Computed values

- ZnPt4Fe (space group P4/mmm, #123), (110) surface plane, 5.8 Å thin film: DFT (r2SCAN) net spin moment 0.7 Bohr magnetons per atom
- IrRu3 (space group P-6m2, #187), (11-20) surface plane, 8.1 Å thin film: r2SCAN+SOC (remark: doubtful: it includes the strain energy of another functional's geometry) surface energy γ 3.6 J/m2
- LiNbO3-type ZnTiO3 (space group R3c), In substituting for Zn, 1 in 8: DFT-PBEsol substitution energy 1.2 eV
- InTlNa2S4 (space group P2/m, #10), cadmium atom occupying a thallium lattice site, 1/4 substitution: DFT (r2SCAN) substitution energy -0.1 eV
- Al2WV3C2 (space group P3m1, #156), (11-20) surface plane, 4.4 Å thin film: DFT (r2SCAN) DOS within ~0.2 eV of EF 0.421 states/eV per atom
- SnPb7S2Se4Te2 (space group I4/mmm): hybrid DFT (HSE06) calculated VBM–CBM gap 0.4 eV
- HfTi2N (space group Cmmm): DFT-PBEsol DOS within ~0.2 eV of EF 0.411 states/eV per atom, mean Fermi velocity ⟨vF⟩ 3.723 10⁵ m/s, GH 97.62 GPa, Young's modulus (Voigt–Reuss–Hill average) 242.5 GPa, ν (Hill average) 0.242, polycrystalline longitudinal sound velocity 5.889 km/s
- ordered PbS0.25Se0.5Te0.25 (space group P2/m, #10), neutral antisite lead on the tellurium sublattice, supercell of 32 atoms: DFT (r2SCAN) mean radial displacement of the defect's first coordination shell (positive outward) -0.020 Å, maximum host-atom displacement Δr_max 0.059 Å
- SnGe4S2Se3 (space group R3m), (11-20) surface, 7.8 Å film: DFT-PBEsol nearest-neighbor distance averaged over all atoms 2.518 Å, distance between the top and bottom atomic planes of the slab 6.147 Å, shortest interatomic distance 2.412 Å
- Al5InN6 (space group P3m1, #156), neutral nitrogen monovacancy (site 6 of 6), supercell of 48 atoms: hybrid DFT (HSE06) (remark: doubtful) calculated maximum bandgap in the neighbourhood of the Fermi energy 2.283 eV, cell spin magnetic moment 0.500 μ_B, largest atomic spin magnetic moment 0.067 μ_B
- Ni3ZrHf2Mg3 (space group Amm2, #38): hybrid DFT (HSE06) DOS within ~0.4 eV of EF 0.638 states/eV per atom, energy relative to the composition-weighted average of MgZrNi and MgHfNi in their P-62m forms -0.239 meV atom⁻¹
- InNi2Zr2 (space group Cmmm, #65), (110) surface plane, 3.8 Å thin film: SevenNet-l3i5 (machine-learned potential) surface energy γ 1.5 J/m2
- MoTaS3Se (space group P-3m1, #164), neutral antisite tantalum on the molybdenum sublattice, supercell of 36 atoms: hybrid DFT (HSE06) DOS within ~0.4 eV of EF 0.340 states/eV per atom
- IrRuMnNb (space group F-43m, #216), neutral antisite niobium on the ruthenium sublattice, supercell of 32 atoms: hybrid DFT (HSE06) DOS within ~0.4 eV of EF 0.171 states/eV per atom, spin polarization P close to the Fermi level 35.05 %, cell spin magnetic moment 36.26 μ_B, largest atomic spin magnetic moment 4.279 μ_B
- Ga5CoU (space group P4/mmm, #123), iridium atom occupying a cobalt lattice site, 1/4 substitution: DFT (LDA) DOS within ~0.4 eV of EF 0.878 states/eV per atom
- hexagonal Pt2Si, germanium atom occupying a silicon lattice site (site 1 of 2), dopant: Ge, 11.1%: BEEF-vdW DOS within ~0.4 eV of EF 0.192 states/eV per atom
- V5S4 (space group I4/m, #87), phosphorus atom occupying a sulfur lattice site, 1/12 substitution: hybrid DFT (HSE06) DOS within ~0.4 eV of EF 0.404 states/eV per atom
- SnInZr2 (space group P4/mmm, #123), thallium atom occupying an indium lattice site, 1/8 substitution: DFT (r2SCAN) DOS within ~0.4 eV of EF 0.503 states/eV per atom
- AgAuMn (space group I4mm, #107), (110) surface plane, 11.7 Å thin film: DFT-PBEsol DOS within ~0.2 eV of EF 0.448 states/eV per atom, largest atomic spin magnetic moment 4.098 μ_B
- Pb2O3, (001) surface slab, thickness of about 9 Å, with substitution of the outermost Pb by Ge: DFT-PBEsol electron affinity χ 5.5 eV
- beta-Sr2SiO4, hafnium atom occupying a strontium lattice site (8-fold site), 1/8 substitution: SCAN+rVV10 cell spin magnetic moment 1.999 μ_B
- GaAl3CoRuSc3 (space group P-6, #174): DFT (r2SCAN) DOS within ~0.4 eV of EF 0.528 states/eV per atom, energy relative to the composition-weighted average of Sc3RuCoGa4 and Sc3RuCoAl4 in their P-6 forms -40.82 meV atom⁻¹
- ordered Cd0.8Mg0.2S0.6Se0.4 (space group Cm, #8): DFT-PBEsol orientationally averaged effective hole mass (harmonic average) 0.313 m_e
- MoVP2 (space group P-3m1, #164), neutral vanadium monovacancy, supercell of 36 atoms: DFT (r2SCAN) DOS within ~0.4 eV of EF 0.464 states/eV per atom